First-principles data

At the rVV10 level, Hf3S4Se2 [P31m] (remark: without LO-TO splitting) shows a maximum zone-center phonon frequency (no LO-TO splitting) of 302 cm⁻¹.
According to DFT-PBEsol, Rb2H2Te [C2/c] (remark: without LO-TO splitting) has a maximum zone-center phonon frequency (no LO-TO splitting) of 4052 cm⁻¹.
According to DFT-PBEsol, SnTi2N [R3m] (remark: without LO-TO splitting) has a maximum zone-center phonon frequency (no LO-TO splitting) of 565 cm⁻¹.
At the PET-OMat-S (machine-learned potential) level, SrCa2Ga [P4/mmm] (remark: without LO-TO splitting) shows a maximum zone-center phonon frequency (no LO-TO splitting) of 160 cm⁻¹.
At the DFT-r2SCAN level, NiCo3Ir [R3m] (remark: without LO-TO splitting) shows a maximum zone-center phonon frequency (no LO-TO splitting) of 281 cm⁻¹.
According to DFT-r2SCAN, RhMnP [Pnma] (remark: without LO-TO splitting) has a maximum zone-center phonon frequency (no LO-TO splitting) of 440 cm⁻¹.
According to DFT-PBEsol, Zn2PdY3 [P4/mmm] (remark: without LO-TO splitting) has a maximum zone-center phonon frequency (no LO-TO splitting) of 175 cm⁻¹.
At the PET-OMAD-S (machine-learned potential) level, Sc3CP [Cmcm] (remark: without LO-TO splitting) shows a maximum zone-center phonon frequency (no LO-TO splitting) of 520 cm⁻¹.
According to DFT-PBEsol, AlGa2NAs2 [Cm] (remark: without LO-TO splitting) has a maximum zone-center phonon frequency (no LO-TO splitting) of 657 cm⁻¹.
At the SevenNet-0 (machine-learned potential) level, Co2Ti2Y [I4/mmm] (remark: doubtful: it relaxed to a cell whose proportions differ from the given one's by over 8%; without LO-TO splitting) shows a maximum zone-center phonon frequency (no LO-TO splitting) of 235 cm⁻¹.
According to PET-OMAD-S (machine-learned potential), Ag4ScY [P4/mmm] (remark: without LO-TO splitting) has a maximum zone-center phonon frequency (no LO-TO splitting) of 224 cm⁻¹.
At the PET-MAD-S 1.6 (machine-learned potential) level, Al2Ga2PSb3 [Cm] (remark: without LO-TO splitting) shows a maximum zone-center phonon frequency (no LO-TO splitting) of 355 cm⁻¹.